Computed values

La2MgGeO6(22-3) surface (Cc) by r²SCAN → surface energy 1.3 J/m²
Ni3Ga2Ge (P63/mmc) by r²SCAN → theoretical band gap 0.0 eV
CoPdS2 (Pmmm) by r²SCAN → magnetisation 0.00 T, size of the spin polarisation at Fermi level 0.00 %, lead of parallel spins over the best other order -45 meV per magnetic atom
B2O2S (P1) by r2SCAN+rVV10 → density 2.09 g/cm³, energy above competing phases 34 meV/atom, cohesive energy 6.12 eV/atom
NdYSc2O6 (Pmc21) by r²SCAN → energy of formation -3.8 eV per atom
CoNi4Pt(010) surface (Cmmm) by r²SCAN → surface energy 2.3 J/m²
AgInSe2 (R-3m) by r2SCAN+rVV10 → shear modulus 21 GPa, Young's modulus 57 GPa
NiGaCrO4 (Imma) by r2SCAN+U → bulk modulus 214 GPa
GdZrO4 (P-1) by r²SCAN → energy of formation -3.4 eV per atom
ZnTe by r2SCAN+rVV10 → shear modulus 25 GPa, Young's modulus 65 GPa [experimental value: shear modulus 23.5 GPa, Young's modulus 61.1 GPa]
SrLaFeTiBN3 (P4/nmm) by PBEsol → density 5.91 g/cm³, energy above competing phases 79 meV/atom, states at Fermi level 0.22 per eV per atom
Sc3NbN4 (P-3m1) by r²SCAN → energy of formation -1.9 eV per atom
TiTaB2N (P3m1), (10-13) surface by PBEsol → surface energy 3.4 J/m²
Bi2NiO5 (P-1) by r2SCAN+U+rVV10 → theoretical band gap 1.0 eV
MgZrN2 (R-3m) by r²SCAN → density 5.20 g/cm³, energy above competing phases 11 meV/atom, cohesive energy 5.84 eV/atom
PrCd3O5 (P-6m2) by r²SCAN → volume 16 Å³ per atom
Cs2BeMoO4 (I-4) by r²SCAN (remark: the magnetic order is undecided) → net moment 0.2 μB per atom
GdGaO2 (R-3m) by r²SCAN (remark: the magnetic order is undecided) → net moment 0.0 μB per atom
Sc2Te2Se (C2/m) by r2SCAN+rVV10 → energy of formation -1.6 eV per atom
KMnMoO4F (C2/c) by HSE06 → theoretical least direct gap 4.06 eV, theoretical band gap with spin-orbit coupling 4.02 eV, density 3.55 g/cm³, energy above competing phases -20 meV/atom
MnFeSe2 (I-42d) by r²SCAN → density 4.72 g/cm³, energy above competing phases 62 meV/atom, cohesive energy 3.85 eV/atom
Li3Fe2O5 (Cc) by PBEsol+DMFT at 600 K → magnetic ions' share of the states at the poorer edge of the gap by DMFT, taken as 0 if there is no gap or a wide band sets it 16 %
VPdAu (Pmmn) by r²SCAN → net moment 0.0 μB per atom
Y2Sc3Ni3 (Pccn) by r²SCAN → volume 20 Å³ per atom
Ti3BO (Cmcm) by r2SCAN, harmonic → lowest optical phonon at Γ (negative if imaginary) by r2SCAN 184 cm⁻¹, highest phonon at Γ without the LO shift by r2SCAN 578 cm⁻¹, lowest phonon among the waves that double the cell (negative if imaginary) by r2SCAN 110 cm⁻¹, most imaginary phonon (negative, or 0 if there is none) by r2SCAN 0 cm⁻¹, top of the phonon spectrum by r2SCAN 593 cm⁻¹, mean phonon frequency by r2SCAN 346 cm⁻¹
Bi2IrSe5 (P-1) by r2SCAN+rVV10 → density 7.64 g/cm³, energy above competing phases 76 meV/atom, cohesive energy 3.63 eV/atom
Zr2SiN4 (I41/amd) by r²SCAN → energy of formation -1.5 eV per atom
Ba4Ag2PbBi2Po2Te4 (R-3m) by r2SCAN+rVV10 → energy of formation -1.1 eV per atom
AuIn2Sn (P-3m1) by PBEsol → density 9.20 g/cm³, energy above competing phases 24 meV/atom, states at Fermi level 0.36 per eV per atom
Ca3RuInP4 (P21212) by r²SCAN → energy of formation -0.9 eV per atom
MnGeO4 (Pmmm) by r²SCAN → shear modulus 139 GPa, Young's modulus 353 GPa
ZnBeS2 (R3m) by r²SCAN → net moment 0.0 μB per atom